Simulation summary

According to GGA-PBEsol, HgPdF6 (R-3, No. 148) has a lowest optical phonon at the zone centre (negative if imaginary) of 101.7 cm⁻¹, a mean electronic relative permittivity of 4.239, a long-wavelength refractive index (mean over directions) of 2.059 and a birefringence (extraordinary less ordinary index) of 0.098.

According to GGA-PBEsol, CdCa4SrSe6 (C2/m, No. 12) has a lowest optical phonon at the zone centre (negative if imaginary) of 55.93 cm⁻¹.

At the r²SCAN level, rhombohedral BiBaO3 (R-3, No. 148) (+1.6% [0001] uniaxial strain) shows a lowest optical phonon at the zone centre (negative if imaginary) of -44.17 cm⁻¹.

According to GGA-PBEsol, YCu5Sb (P4/mmm) has a lowest optical phonon at the zone centre (negative if imaginary) of -50.93 cm⁻¹.

At the MACE-MPA-0 (machine-learned potential) level, Mg3Ga2O6 (R3m) shows a lowest optical phonon at the zone centre (negative if imaginary) of 61.70 cm⁻¹.

According to GGA-PBEsol, Sc2GeTe4 (C2/m, No. 12) has a lowest optical phonon at the zone centre (negative if imaginary) of 66.98 cm⁻¹, a mean lattice thermal conductivity at 300 K of 1.737 W/(m K) and a mean lattice thermal conductivity at 300 K with a single isotope of each element of 1.749 W/(m K).

At the PET-OMat-S+D3(BJ) (machine-learned potential) level, In2GaAlP4 (P-4m2) shows a lowest optical phonon at the zone centre (negative if imaginary) of 58.88 cm⁻¹, a mean lattice thermal conductivity at 300 K of 35.14 W/(m K), a lattice thermal conductivity across the c axis at 300 K of 38.86 W/(m K), a lattice thermal conductivity along the c axis at 300 K of 27.70 W/(m K) and a mean lattice thermal conductivity at 300 K with a single isotope of each element of 35.51 W/(m K).

According to GGA-PBEsol, Nb3LiO8 (Cm, No. 8) (external pressure of 2 GPa) has a lowest optical phonon at the zone centre (negative if imaginary) of 70.26 cm⁻¹, a mean electronic relative permittivity of 4.954 and a long-wavelength refractive index (mean over directions) of 2.226.

According to HISS, AlB2-type CrB2 (shear strain of +2.25% between the [1-100] and [11-20] directions) has a lowest optical phonon at the zone centre (negative if imaginary) of 447.3 cm⁻¹.

At the r²SCAN level, SnNiRhCd (F-43m, No. 216) shows a lowest optical phonon at the zone centre (negative if imaginary) of 111.5 cm⁻¹.

At the r²SCAN level, Li2KF3 (Immm, No. 71) shows a lowest optical phonon at the zone centre (negative if imaginary) of 134.8 cm⁻¹.

At the GGA-PBEsol level, Sb2Se3 (R-3c, No. 167) shows a lowest optical phonon at the zone centre (negative if imaginary) of 23.25 cm⁻¹.

According to GGA-PBEsol, TaNO (C2/m, No. 12) ((001) plane strained biaxially by -2.4%, remaining dimensions unchanged) has a lowest optical phonon at the zone centre (negative if imaginary) of 75.83 cm⁻¹, a mean electronic relative permittivity of 7.380 and a long-wavelength refractive index (mean over directions) of 2.717.

At the WC level, L12 Ni3Pd (Pm-3m) shows a lowest optical phonon at the zone centre (negative if imaginary) of 199.2 cm⁻¹.

According to GGA-PBEsol, ordered Zr0.5Ti0.5PdSi2 (P4mm, No. 99) has a lowest optical phonon at the zone centre (negative if imaginary) of 117.0 cm⁻¹, a resistivity from phonons at 300 K (in the basal plane) of 36.22 μΩ cm, a resistivity from phonons at 300 K (along c) of 65.71 μΩ cm, an electron-phonon coupling constant λ of 0.411 and an electrons' mean free path at 300 K of 4.460 nm.

According to HSE, SnAuSb (P3m1, No. 156) (external pressure of 6 GPa) has a lowest optical phonon at the zone centre (negative if imaginary) of 107.9 cm⁻¹.

At the HSE level, AuPdAgZr (Pmmm, No. 47) shows a lowest optical phonon at the zone centre (negative if imaginary) of -53.55 cm⁻¹.

At the LDA level, Sn3S2Se4 (P-3m1, No. 164) ((0001) plane strained biaxially by +4.5%, remaining dimensions unchanged) shows a lowest optical phonon at the zone centre (negative if imaginary) of 10.06 cm⁻¹.

According to r²SCAN, WMnNiAl (F-43m) has a lowest optical phonon at the zone centre (negative if imaginary) of 181.8 cm⁻¹.

At the r²SCAN level, Pd5Ti3 (P4/mmm, No. 123) (+0.8% isotropic strain within the (110) plane) shows a lowest optical phonon at the zone centre (negative if imaginary) of 61.82 cm⁻¹.

At the HSE06+D3(BJ) level, CdI2-type VTe2 ((0001) plane strained biaxially by -4.5%, remaining dimensions unchanged) shows a lowest optical phonon at the zone centre (negative if imaginary) of 53.51 cm⁻¹.

According to r²SCAN, Ti2N (P-3m1) (+3.6% shear strain between [11-20] and [1-100]) has a lowest optical phonon at the zone centre (negative if imaginary) of 195.7 cm⁻¹.

At the GGA-PBEsol level, SrZrO2S (P4mm) shows a lowest optical phonon at the zone centre (negative if imaginary) of 141.6 cm⁻¹, a mean electronic relative permittivity of 4.950, a mean lattice thermal conductivity at 300 K of 12.91 W/(m K), a lattice thermal conductivity across the c axis at 300 K of 15.19 W/(m K), a lattice thermal conductivity along the c axis at 300 K of 8.359 W/(m K) and a mean lattice thermal conductivity at 300 K with a single isotope of each element of 13.04 W/(m K).

According to HSE, TiNbMoAl (P4mm) has a lowest optical phonon at the zone centre (negative if imaginary) of 154.1 cm⁻¹.